Simulation summary

(110)-oriented Bi2 Cd1 Sn1 surface (space group No. 122) by r²SCAN -> work function φ 4.3 eV
Dy2InGe2 (space group P4/mbm), (310) surface by r²SCAN -> work function φ 3.6 eV
(010)-oriented Ge5 Ti6 surface (space group No. 72) by GGA-PBEsol -> work function φ 4.5 eV
(017)-oriented Ag3 Pd4 surface (space group No. 71) by r²SCAN -> work function φ 4.9 eV
(321)-oriented Ir3 Sn7 surface (space group No. 229) by r²SCAN -> work function φ 4.5 eV
(130)-oriented In1 Te2 surface (space group No. 58) by r²SCAN+rVV10 -> work function φ 5.2 eV
(11-22)-oriented Fe2 Si3 Ti3 surface (space group No. 193) by r²SCAN -> work function φ 4.1 eV
Y2CuIn8 (space group P4/mmm), (112) surface by r²SCAN -> work function φ 4.0 eV
(101)-oriented Au5 K3 Pb1 surface (space group No. 74) by r²SCAN -> work function φ 2.6 eV
(110)-oriented As1 Nb3 surface (space group No. 86) by r²SCAN+rVV10 -> work function φ 3.5 eV
(111)-oriented Ga1 Hf2 Sb3 surface (space group No. 115) by r²SCAN+rVV10 -> work function φ 4.5 eV
(21-1)-oriented Hf4 N1 O1 surface (space group No. 14) by r²SCAN+rVV10 -> work function φ 3.3 eV
GdCo2Si2 (space group I4/mmm), (103) surface by r²SCAN -> work function φ 4.0 eV
(31-2)-oriented Au2 In3 La1 surface (space group No. 12) by r²SCAN -> work function φ 3.9 eV
Zr2Ti3Si4 (space group P21/c), (001) surface by r²SCAN -> work function φ 3.6 eV
MgNi2Si2 (space group I4/mmm), (114) surface, no spin by r²SCAN -> work function φ 4.2 eV
(010)-oriented Al1 Ir3 Sc2 surface (space group No. 65) by GGA-PBEsol -> work function φ 4.2 eV
(53-1)-oriented m-Ni$_4$B$_3$ surface, nonmagnetic calculation by RPBE -> work function φ 4.8 eV
(10-10)-oriented Bi1 Sc2 Se1 surface (space group No. 194) by r²SCAN -> work function φ 3.9 eV
(001)-oriented Mn1 Pd5 S1 surface (space group No. 123) by r²SCAN -> work function φ 5.3 eV
(11-20)-oriented Ga2 Y1 surface (space group No. 191) by r²SCAN+rVV10 -> work function φ 4.3 eV
(11-1)-oriented O1 Sc4 surface (space group No. 10) by r²SCAN -> work function φ 3.3 eV
(110)-oriented Cu7 Ge1 surface (space group No. 225) by r²SCAN -> work function φ 4.4 eV
Y5Ge2O12 (space group C2/m), (11-2) surface by r²SCAN -> work function φ 6.3 eV
(101)-oriented Al4 Fe3 Mn2 surface (space group No. 12) by r²SCAN -> work function φ 4.5 eV
(101)-oriented Al1 Ce1 Ru1 surface (space group No. 62) by r²SCAN -> work function φ 3.2 eV
(116)-oriented Al2 Ga2 La1 surface (space group No. 139) by r²SCAN -> work function φ 3.9 eV
(011)-oriented MnP-type NiSi surface, nonmagnetic calculation by r²SCAN -> work function φ 4.8 eV; vs expt.: NiSi (Pnma): work function 4.82 eV
(113)-oriented Ag1 In7 Rb2 surface (space group No. 115) by r²SCAN -> work function φ 3.3 eV
(105)-oriented Ca4 In2 N1 surface (space group No. 141) by r²SCAN -> work function φ 2.8 eV
(112)-oriented Ni3 Pd4 surface (space group No. 12) by r²SCAN -> work function φ 4.8 eV
(311)-oriented rock-salt InAs surface by r²SCAN -> work function φ 4.8 eV; vs expt.: InAs (zincblende, F-43m): work function 4.55 eV